amorphous SiO2 with 4.1 OH per nm², carrying the product of O-H* + Ru(acac)2(CO)2 → O-Ru(acac)(CO)2* + Hacac, H2 adsorbed, 1.45 nm² cell, gas at 10 Pa / transition-state theory on r2SCAN+rVV10 (remark: not checked against measurements; one patch of a glass that a learned potential made; the precursor's own reaction is doubtful; the slab has a lower form) / log10 of the equilibrium fractional coverage by the intact molecule, ignoring reactions (250 °C) -3.8